Computed values

LDA gives Ge2Si (I-4m2) a hole effective mass (harmonic mean over directions) of 0.110 mₑ.